Computed values

- CrBr₂⁺ formation from gas-phase CrOBr₂ (e⁻ + CrOBr₂ → CrBr₂⁺ + O + 2e⁻): r²SCAN-D4//ωB97X-D3(BJ) (remark: not checked against measurements) 0 K thermochemical threshold energy 14.22 eV
- freestanding ZrO₂ membrane with (001) faces and 6 cation layers, derived from the polar oIII polymorph (Pca2_1), 2 HF added per 27 Å² cell on each of the two surfaces, polar c axis, (+) and (−) faces those of the as-cut slab: HSE06 on r²SCAN+rVV10 geometries (remark: not checked against measurements; the film left that phase as it relaxed, and what it became depends on the search) slab energy in excess of the bulk crystal and free HF at 0 K, divided by the total area of both surfaces -1.089 J/m², energy with respect to the bulk monoclinic (P21/c) phase and isolated HF at 0 K -239.6 meV per cation
- beta-Si₃N₄, pair made of an interstitial H atom and an interstitial O atom, N↑ − N↓ equivalent to 1 μB at q = -2 and 0 μB at q = -3, higher-lying local minimum at q = -3: HSE06 (remark: one charge is never the lowest (negative U); the pair isn't bound at some charges; such values missed their lab check) ΔE_rel at q = -2, initial geometry q = -3 1.97 eV, Huang–Rhys factor on the q = -2 potential energy surface, starting from the q = -3 structure 41, effective phonon frequency ħΩ for charge state -2 in the -2/-3 configuration coordinate diagram 44 meV, effective phonon frequency ħΩ for charge state -3 in the -2/-3 configuration coordinate diagram 51 meV, photoluminescence linewidth at 0 K for recombination of a valence-band hole with the defect in charge state -3 0.78 eV
- non-crystalline In–Ga–Zn oxide with [In]:[Ga]:[Zn] = 1:2:1, O atom (neighbours Ga at 1.84 Å (which has 5 O), Ga at 1.89 Å (5 O), In at 2.13 Å (6 O); 2.68 Å from the defect) at an O vacancy holding two H (charge 0; as two H on metals; the missing O was bonded to 1 Ga and 3 Zn; nearest metals Zn at 1.7 Å, Zn at 1.9 Å, Zn at 1.9 Å, Ga at 2.4 Å and In at 3.5 Å): HSE06 ΔSCF on r²SCAN geometries (remark: not checked against measurements; a learned potential made the glass; includes a lasting rearrangement of the glass) O 1s XPS binding energy shift vs. the mean over O atoms in the defect-free film -0.80 eV
- cubic Y₂O₃, interstitial H atom, charge 0, spin 1/2, about C3 symmetry, nucleus: Y with 6 O at 2.26 to 2.33 Å and 1 H at 2.44 Å, 2.44 Å from the atom with the most spin, mean of 4 alike: r²SCAN on HSE06 geometries (remark: this charge is never the stable one) net spin within the atom's Voronoi cell -0.003 electrons
- an extra In atom in amorphous SiO2 of low density, mean over cells' lowest sites: r2SCAN (remark: not checked against measurements; the glass is a bond-switching model; inside a band) ε(+/2+) − Ev -0.35 eV
- bare RuAl(110) surface, Al atom (bonded to 3 Cl, and to 2 Ru and Al of the surface) of intact adsorbed AlCl3, 1.00 nm⁻² coverage: r²SCAN ΔSCF on r²SCAN+rVV10 geometries (remark: not checked against measurements; at best metastable, as a reacted form is lower) Al 2p3/2 BE shift from Al with 3 bonded Cl neighbors in AlCl₃ vapor (WF of the adsorbate-free surface added) -3.97 eV, initial-state Al 2p3/2 binding energy shift (vs. Al bound to 3 Cl in gaseous AlCl₃, work function of the adsorbate-free surface added) -1.15 eV, core-hole relaxation component of the aluminum 2p3/2 binding energy shift relative to Al bonded to 3 Cl in an isolated AlCl₃ molecule, vacuum-aligned by adding the work function of the adsorbate-free slab -2.82 eV
- underdense amorphous InGaZnO₄ of density 5.24 g/cm³, Ga atom (bonded to 4 O; 2.84 Å from the defect) at an O vacancy (charge +2; the missing O was bonded to 1 In, 1 Ga and 1 Zn; nearest metals In at 2.5 Å, Zn at 2.7 Å, Ga at 2.8 Å, Zn at 3.0 Å and In at 3.1 Å): r2SCAN (remark: not checked against measurements; a learned potential made the glass; without the cell's charged background, about 0.2 eV higher per unit of positive charge; with the core hole its sign may differ) initial-state gallium 1s core-electron binding energy minus its mean value in the film without defects 0.36 eV, initial-state chemical shift of the Ga 1s XPS binding energy from the same atom's defect-free value 0.14 eV
- elementary step Ir(PF₃)* + * → Ir* + PF₃* on Ir(111): r²SCAN+rVV10//rev-vdW-DF2 (remark: this method puts whole depositions too far uphill) reaction energy with each species adsorbed separately -0.12 eV
- ScNiP (Pnma, no. 62), structure optimized with r2SCAN, axes chosen so that c > a > b: HSE06 (remark: its Fermi surface is small, so slight doping could change this greatly; this method found a gap on its coarse mesh, which may be false) resistivity–mean free path product for transport along a, constant-λ approximation 992 ×10⁻¹⁶ Ω m², ρ₀λ product along b (constant mean free path approximation) 259 ×10⁻¹⁶ Ω m², (ρ₀λ)_c, constant mean free path 748 ×10⁻¹⁶ Ω m², ρ×λ figure of merit (constant mean free path, from the isotropic average of the conductivity tensor) 483 ×10⁻¹⁶ Ω m²
- Al₆Re (Cmcm, no. 63), paired Al and Re vacancies: RPBE + transition-state theory with r²SCAN vibrations (remark: the same calculation in r2SCAN missed its lab check on diffusion in compounds; a lower path may exist; may depend on the cell's size) log10 Dd ∥ c (defect diffusivity in cm²/s, T = 300 °C) -25.1
- Cu₃Al (Pmmn, no. 59), Cu vacancy, the 2b Cu site, with the a axis shorter than b: PBEsol + defect scattering theory (remark: not checked against measurements) average residual resistivity per at.% over crystal directions, dilute limit 2.99 μΩ cm per at.%
- beta-TiCu₄, structure optimized with r2SCAN, axes chosen so that c > a > b: LAK + Boltzmann transport with a constant mean free path (remark: not checked against measurements) orbital contribution to the transverse MR ratio (3-axis avg., B·λ = 100 T·nm) 2.0 %, orbital contribution to the transverse MR ratio (3-axis avg., B·λ = 1000 T·nm) 47 %, longitudinal orbital MR (three-axis average, field × mean free path = 100 T nm) 1.1 %, longitudinal orbital MR (three-axis average, field × mean free path = 1000 T nm) 21 %
- CH₂CCC* → CH₂C* + C2* on Ni/Si-terminated NiSi(111) with 13.0 Si/nm² preadsorbed, simulation cell of 1.16 nm² in the surface plane: RPBE//rev-vdW-DF2 (remark: the clean surface was searched harder than the layer) ΔΔE_TS (covered − clean, each vs. gas phase) 0.72 eV
- one Na atom on free-standing monolayer 1H-WSe2 with two neighbouring empty Se columns: rev-vdW-DF2 on r²SCAN+rVV10 geometries (remark: not checked against measurements; leaving the opening costs more) cross-layer diffusion barrier starting at the landing site 1.58 eV
- substitutional Si on the Ni site at the Σ5(210)[001] symmetric tilt grain boundary of CsCl-type NiAl, 1.36 solute atoms/nm²: r2SCAN d_min(Si-Ni) 2.27 Å, d_min(Si-Al) 2.51 Å, QTAIM (Bader) atomic charge of the Si solute -0.96 e, segregation-induced normal expansion of the grain boundary, relative to the undecorated boundary 0.04 Å
- the gas-phase dissociative electron attachment e⁻ + GaOI → GaO + I⁻: ωB97M-V//ωB97X-D3(BJ) (remark: not checked against measurements) 0 K thermochemical threshold energy -0.55 eV
- TiC (Fm3̄m, no. 225), B diffusing interstitially: PBEsol + harmonic transition-state theory on rescaled r²SCAN geometries and vibrations (remark: not checked against measurements; most of the impurity would be trapped at vacancies, so a measured diffusivity would be lower) log10 of the diffusion coefficient in m²/s at 100 °C -27.6, log10 of the diffusion coefficient in m²/s at 400 °C -18.1, log10 of the diffusion coefficient in m²/s at 800 °C -13.7, apparent activation energy of the diffusion coefficient at 400 °C 1.58 eV, log10 of the diffusion pre-exponential factor D0 (m²/s) at 400 °C -6.3
- non-crystalline In–Ga–Zn oxide with [In]:[Ga]:[Zn] = 4:2:3, Zn atom (bonded to 5 O at 2.00 to 2.19 Å), quenched, defect-free, sample ID 1: HSE06 on r²SCAN geometries (remark: such values missed their lab check; a learned potential made the glass) ⁶⁷Zn NQCC (C_Q) 18.0 MHz
- Cl replacing W at the (103)[010] STGB in C11b WSi₂, 1 solute atom per 1.00 nm²: RPBE (remark: not checked against measurements; a lower, rearranged form isn't counted) ΔW_sep per solute atom (Rice-Wang), as-cleaved solute site, negative for embrittlement -5.73 eV
- tricarbonyl(2,3-dimethylbutadiene)ruthenium adsorbed on TiN(111), with a full layer of O in the places of the next N, and H on one O in three, non-dissociative adsorption, θ = 1.08 nm⁻²: r²SCAN+rVV10 (remark: not checked against measurements; an idealized termination) E_slab+ads − E_slab − E_ads,free -0.85 eV
- Si(100)-(2×1), with one OH and one H on each dimer, and every OH on the same side of the row, then modified (OH replaced by Cl: 2.5 per nm²), recoil ejection of Cl from the surface, kick along the outward normal to the Cl atom, which has 1 Cl-Si bond to the surface and lies 0.16 Å below the highest atom, 1.18 nm² cell at 0 K: r2SCAN (remark: Bader's method divides the host's own bonds unreliably) pre-recoil average Bader net charge of the silicon atoms bonded to it 0.63 e
- polar orthorhombic Hf₀.₅Zr₀.₅O₂ (space group Pca2_1) with 12.5% of the cations replaced by In and 12.5% by Ta, fully relaxed, single Hf₁₂Zr₁₂In₄Ta₄O₆₄ SQS: LDA ⟨ε^S⟩, static relative permittivity 23.3, εaa(0) at fixed strain, a being the long axis 20.8, b-axis static k value at fixed strain 25.6, static dielectric constant along the polar c axis at fixed strain 23.6
- monoclinic HfO₂ (P2₁/c, no. 14), Cu-on-Hf substitution, charge -2, spin 1/2, about C1 symmetry, nucleus: Hf with 7 O at 1.99 to 2.27 Å, 3.73 Å from the atom with the most spin: HSE06 net spin within the atom's Voronoi cell 0.004 electrons, d-orbital spin population in the atom's PAW sphere 0.005 electrons
- Ru, interstitial N atom, in the lowest-energy configuration along its migration path: r2SCAN (remark: a rival form or path lies close; the same calculation in PBEsol missed its lab check) trace of the relaxation volume tensor 8.1 Å3
- p(2×1)-O/Mo(110) (0.5 ML, threefold hollow), surface Mo atom (bonded to 2 H, O and 10 Mo, and to B of the adsorbate; 1.1 Å below the adsorbate-free surface's top heavy atom) beside reacted B2H6 (split into B2H5 (on Mo and O) and H (on Mo)), 0.89 nm⁻² coverage: RPBE ΔSCF on r²SCAN+rVV10 geometries (remark: its lab check passed, but had no case like this; other products may be lower) Mo 3d5/2 binding energy (referenced to the Fermi level, calibrated to one measured line) 227.99 eV, ΔEB(Mo 3d5/2) relative to the substrate line 0.09 eV
- a-Al₂O₃ slab with 7.2 surface OH per nm², reaction AlMe3 → AlMe2* + Me* (AlMe3 = trimethylaluminium) at a full inhibitor layer of (dimethylamino)trimethylsilane (bound by SiMe3(NMe2) + H* → SiC3H9* + C2H7N; 2.7 per nm²), less one molecule per cell,, 10 Pa gas pressure, 1.11 nm² cell: transition-state theory on ωB97M-V//r²SCAN+rVV10 (remark: not checked against measurements; from a constrained structure, not a true saddle; one patch of a glass that a learned potential made; the slab has a lower form; with estimated vibrations) log10 of the first-order rate constant for reaction of the adsorbed species, in s⁻¹, at 250 °C -7.6
- MoO₂(NH₂)* → MoO₂* + NH₂* on the Mo/N-terminated β-Mo₂N(001) surface: harmonic transition-state theory on RPBE//rev-vdW-DF2 decadic logarithm of the forward rate coefficient in s⁻¹ at 200 °C 5.9, decadic logarithm of the forward rate coefficient in s⁻¹ at 300 °C 7.2, decadic logarithm of the forward rate coefficient in s⁻¹ at 400 °C 8.1, log10 of the reverse rate constant in s⁻¹ at 300 °C, per site at unit coverages 7.4
- loss of H⁺ from [Mo(OH)₂(H₂O)₄]⁺ to give [Mo(OH)₃(H₂O)₃] in water: LC-ωPBE-D3(BJ)/SMD//B3LYP-D4 with no outer waters and a literature proton hydration energy (remark: the same calculation in ωB97M-V/SMD missed its lab check; the method's mean absolute error on like measurements is 4.1 log units) pKa value at 25 °C 10.4
- P21/c ZrO₂ with 6.25% of the cations replaced by Y and 6.25% by Nb, on a (001) polar-phase template at -2% epitaxial strain, in its own energetically favored orientation, one Zr₂₈Y₂Nb₂O₆₄ quasirandom configuration: r²SCAN+rVV10 ECN(O) 3.3, average bond length of O 2.120 Å
- gas-phase reaction e + CrBr → Cr⁺ + Br + 2e: CCSD(T)//ωB97X-D3(BJ) (remark: not checked against measurements; includes a large, rough spin-orbit shift) 0 K thermochemical threshold energy 10.09 eV
- homogeneous gas reaction MoF₅ + CH₃ → MoF₄ + CH₃F (abstraction route): CCSD(T)//ωB97X-D3(BJ) (remark: the same calculation in ωB97M-V missed its lab check on transition metals' reaction enthalpies) ΔHr(T = 298 K) -69.4 kJ mol⁻¹